magnesium zinc selenide (MgZn6Se7) [R3m, No. 160], -0.8% biaxial strain in the (0001) plane by PBE -> calculated smallest direct gap 1.252 eV